[rev-vdW-DF2//r2SCAN+rVV10] Si(100)-(2×1), with one H on each dimer atom, reaction Si-H* + Ru(EtCp)(dmpd) → Si-Ru(EtCp)* + Hdmpd (ligand exchange on a hydrogen-ended surface; dmpd = 2,4-dimethylpentadienyl), 1.18 nm² cell (remark: not checked against measurements): adsorption energy before reaction (negative if bound) = -0.57 eV, reaction energy (from the separated reactants to the separated products) = 0.92 eV, reaction energy (from the separated reactants to the separated products, at the best site found) = 0.85 eV, reaction energy (from the separated reactants to the adsorbed products, before desorption) = -0.57 eV, desorption energy of the gaseous product = 1.50 eV
[ωB97M-V//r2SCAN+rVV10] clean surface of amorphous HfO₂, etch step HBr(g) → Br (on 1 Hf) + H (on 1 O) (HBr splitting its H-Br bond, starting over Hf and O), in-plane supercell area: 1.19 nm2 (remark: not checked against measurements; one patch of a glass that a learned potential made): adsorption energy before reaction (negative if bound) = -0.41 eV, reaction energy (from the separated reactants to the product) = -2.28 eV
[r2SCAN+rVV10] amorphous SiO2 with 4.1 OH per nm², etch step (*O)2SiF(OH) + HF(g) → (*O)2SiF2 + H2O(g) (HF replacing OH), at a site where one Si atom starts bonded to F at 1.59, O at 1.59, O at 1.61, O at 1.63 Å, 1.45 nm² cell (remark: not checked against measurements; one patch of a glass that a learned potential made; one site of one small amorphous model; the reference surface relaxed to a lower form; the surface is metastable, as it has a lower form): adsorption energy before reaction (negative if bound) = -0.52 eV, reaction energy (from the separated reactants to the separated products) = -0.29 eV, reaction energy (from the separated reactants to the adsorbed products, before desorption) = -0.63 eV, desorption energy of the gaseous product = 0.34 eV
[HSE06-D3(BJ)//r2SCAN+rVV10] otherwise H-covered Si(110), reaction GeH4(g) → GeH3* + H* (dissociative adsorption; GeH3 goes to the Si atom and H to the Ge atom) at two bonded surface atoms (bare Si and bare Ge), 1.25 nm² cell (remark: not checked against measurements): adsorption energy before reaction (negative if bound) = -0.47 eV, reaction energy (from the separated reactants to the product, at the best site found) = -2.31 eV
[rev-vdW-DF2//r2SCAN+rVV10] hydroxylated monoclinic ZrO2(001), with 7.5 bridging OH per nm², reaction O-H* + Hf(NEtMe)4 → O-Hf(NEtMe)3* + HNEtMe (first ligand exchange), computational cell spanning 1.07 nm^2 (remark: not checked against measurements): adsorption energy before reaction (negative if bound) = -1.89 eV, reaction energy (from the separated reactants to the separated products) = -1.29 eV, reaction energy (from the separated reactants to the separated products, at the best site found) = -2.38 eV, reaction energy (from the separated reactants to the adsorbed products, before desorption) = -2.14 eV, desorption energy of the gaseous product = 0.85 eV
[ωB97M-V//r2SCAN+rVV10] β-Si₃N₄(0001) with 6.0 surface NH₂ and 6.0 surface NH species per square nanometre, reaction N-InMe2* + NH3 → N-InMe(NH2)* + CH4 (co-reactant's ligand exchange; following N-H* + InMe3 → N-InMe2* + CH4; the grafted In is bonded to one N and two NH2 of the surface), 1.50 nm² simulation cell (remark: not checked against measurements): adsorption energy before reaction (negative if bound) = -0.38 eV, reaction energy (from the separated reactants to the separated products) = -0.51 eV, reaction energy (from the separated reactants to the separated products, at the best site found) = -0.62 eV, reaction energy (from the separated reactants to the adsorbed products, before desorption) = -0.69 eV, desorption energy of the gaseous product = 0.18 eV
[r2SCAN+rVV10] stepped (000-1) surface of 4H-SiC (bilayer step height), all other surface sites capped by H, reaction SiH2Cl2(g) → SiH2Cl* + Cl* (dissociative adsorption; SiH2Cl goes to the C atom and Cl to the Si atom) at an atom of a step's edge and a top atom bonded to it (bare Si and bare C), 2.62 nm² simulation cell (remark: not checked against measurements): adsorption energy before reaction (negative if bound) = -0.49 eV, reaction energy (from the separated reactants to the product) = -3.37 eV
[r2SCAN+rVV10] fluorinated α-Al2O3(0001), with 15.3 F per nm², ligand transfer F* + AlCl(CH3)2 → Cl* + AlF(CH3)2, which hands Cl to a top Al atom (originally bonded to 3 O and 3 F), 1.37 nm² cell (remark: not checked against measurements): adsorption energy before reaction (negative if bound) = -0.40 eV, reaction energy (from the separated reactants to the separated products, in the surface's lowest form found) = 0.93 eV
[r2SCAN+rVV10] (2×1) Ge(100) with Cl on every dimer atom, one each, etch step H(g) → H (on its neighbour Ge), with the surface's Ge-Ge parted (the first reaction of H• near the Ge-Ge back bond of (*Ge)2GeCl2; once the site has reacted with 1 Cl2), in-plane supercell area: 1.28 nm2 (remark: not checked against measurements; includes the strain of a crowded layer): adsorption energy before reaction (negative if bound) = -0.08 eV, reaction energy (from the separated reactants to the product) = -1.08 eV
[r2SCAN+rVV10] amorphous form of AlOF, ligand transfer F* + SiHCl(CH3)2 → Cl* + SiHF(CH3)2, which hands Cl to a top Al atom (originally bonded to 4 F and 2 O), in-plane supercell area: 1.39 nm2 (remark: not checked against measurements; one site of one small amorphous model; the starting site has a lower form): adsorption energy before reaction (negative if bound) = -0.81 eV, reaction energy (from the separated reactants to the separated products) = -0.06 eV, reaction energy (from the separated reactants to the adsorbed products, before desorption) = -1.21 eV, desorption energy of the gaseous product = 1.15 eV